DFT results

As2 Nb3 P2 Ta1 [Cm, No. 8], biaxially strained by +2% in the (001) plane
functional: DFT (LDA)
remark: doubtful
density of states within about 0.2 eV of the Fermi energy: 0.172 states/eV per atom

Ag3 Al2 Ni3 [Pmm2, No. 25], +2% biaxial (001) strain at constant perpendicular cell length
functional: DFT-PBE
density of states within about 0.2 eV of the Fermi energy: 0.601 states/eV per atom
elastic strain energy: 9.465 meV atom⁻¹
average in-plane stress (tensile positive): 5.154 GPa

Hf1 Si1 [Cmmm, No. 65]
functional: DFT-PBE
density of states within about 0.2 eV of the Fermi energy: 0.465 states/eV per atom

PdSb [F-43m]
functional: DFT-PBE
density of states within about 0.2 eV of the Fermi energy: 0.737 states/eV per atom

Ge1 Ni2 [P63/mmc, No. 194], biaxially strained by -1% in the (0001) plane
functional: BLYP
density of states within about 0.2 eV of the Fermi energy: 0.667 states/eV per atom
elastic strain energy: 2.405 meV atom⁻¹
average in-plane stress (tensile positive): -2.893 GPa

Cd2 Se1 Te1 [P-6m2, No. 187]
functional: DFT (LDA)
density of states within about 0.2 eV of the Fermi energy: 0.177 states/eV per atom
average v_F: 4.185 10⁵ m/s

Ni2 V1 [I4/mmm, No. 139]
functional: rSCAN
density of states within about 0.2 eV of the Fermi energy: 0.646 states/eV per atom
average v_F: 2.700 10⁵ m/s

Cd3STe2 [I4/mmm]
functional: r2SCAN+rVV10
density of states within about 0.2 eV of the Fermi energy: 0.176 states/eV per atom

Ga1 Na1 S1 Se1, sheet, in the InGaSSe lattice
functional: DFT-PBE
density of states within about 0.2 eV of the Fermi energy: 1.422 states/eV per atom

Ni4Pt2Si3 [Amm2], -0.5% uniaxial strain along [010]
functional: DFT-PBEsol
density of states within about 0.2 eV of the Fermi energy: 0.242 states/eV per atom

Au1 Ni1 Pd1 Sn1 [P3m1, No. 156]
functional: DFT-PBEsol
remark: doubtful
density of states within about 0.2 eV of the Fermi energy: 0.589 states/eV per atom

As1 Si1 Ta1 [P4/nmm, No. 129], biaxially strained by +0.5% in the (001) plane
functional: DFT-PBE
density of states within about 0.2 eV of the Fermi energy: 0.261 states/eV per atom